Q: What does transition-state theory on rev-vdW-DF2//r2SCAN+rVV10 (no better than guessing on published processes) give for the initial uptake of tricarbonyl(trimethylenemethane)ruthenium after the inhibitor 3-hexyne (100 Pa; a full layer wherever it stays) on bare Ru(0001) versus hydroxylated monoclinic ZrO2(-111), with 4.5 bridging OH per nm² (precursor at 10 Pa) (remark: this method missed its lab check on sticking probabilities; first steps on ideal surfaces, not a film's selectivity; the limits are for a further step that takes 1 s or no time; this approach missed its lab check on selectivity; uptake on Ru(0001) is rough; uptake on ZrO2 is rough)?
A: The lower bound on the uptake rate on Ru(0001) relative to that on ZrO2 at 150 °C, as log10 is -17.3, the lower bound on the uptake rate on Ru(0001) relative to that on ZrO2 at 250 °C, as log10 is -14.0, the lower bound on the uptake rate on Ru(0001) relative to that on ZrO2 at 350 °C, as log10 is -11.8, the upper limit of log10 of the uptake rate on Ru(0001) over that on ZrO2 at 150 °C is -11.5, the upper limit of log10 of the uptake rate on Ru(0001) over that on ZrO2 at 250 °C is -7.0 and the upper limit of log10 of the uptake rate on Ru(0001) over that on ZrO2 at 350 °C is -5.8.